Computed values

monoclinic HfO$_2$ (space group P2$_1$/c), In$_{\mathrm{Hf}}$-In$_{\mathrm{Hf}}$, charge -1, spin 1/2, about C1 symmetry, nucleus: O with 2 Hf at 2.01 to 2.13 Å and 1 In at 2.11 Å, 2.78 Å from the atom with the most spin by r2SCAN on HSE06 geometries (remark: this charge is never the stable one) -> quadrupole coupling eQVzz/h of ¹⁷O -2.18 MHz, net spin on the atom (in its Voronoi cell) 0.063 electrons